SnGeSi (Imm2), +1.6% biaxial strain in the (100) plane | DFT-r2SCAN | a 4.094 angstrom | b-axis lattice constant 12.71 angstrom | lattice parameter c 5.990 angstrom | mass per unit volume 4.676 g cm⁻³ | mean nearest-neighbour (NN) spacing 2.508 angstrom | shortest Sn–neighbor distance in the first coordination shell 2.624 angstrom
Na5InS4 (P2_1/m) | DFT-PBEsol | shortest In–neighbor distance in the first coordination shell 2.471 angstrom | longest center-to-vertex distance in the In coordination polyhedron 2.492 angstrom